r²SCAN on HSE06 geometries predicts that a Ga–Ga defect pair (Ga_Si–Ga_Si) in Si (charge -1, spin 1/2, about D3d symmetry, nucleus: Si with 4 Si at 2.36 Å, 4.39 Å from the atom with the most spin, mean of 6 alike) has a local spin population from Voronoi analysis of -0.001 electrons.